At the PBEsol ΔSCF on r2SCAN+rVV10 geometries level, a surface Zr atom (bonded to 6 O, and to N of the adsorbate; 1.9 Å below the adsorbate-free surface's top heavy atom) beside the adsorbed product of the step O-H* + Hf(NEtMe)4 → O-Hf(NEtMe)3* + HNEtMe on hydroxylated m-ZrO2(-111) with 2.3 terminal OH, 2.3 bridging OH and 2.3 H2O per nm² (coverage 0.75 per nm²) (remark: its lab check passed, but had no case like this; the product may have lower forms; less sure for a transition metal in a compound) shows a XPS chemical shift of Zr 3d5/2 from the substrate component of -0.02 eV.